{"formula": "Ag2AlF6", "sg": "P21/c, #14", "xc": "DFT-r2SCAN", "ΔHf [eV per atom]": -2.4}
{"formula": "Mg3Rh3Ge", "sg": "R-3m", "xc": "DFT-r2SCAN", "average QTAIM atomic volume of Mg [Å3]": 5.7, "average QTAIM atomic volume of Rh [Å3]": 25.4, "average QTAIM atomic volume of Ge [Å3]": 18.4}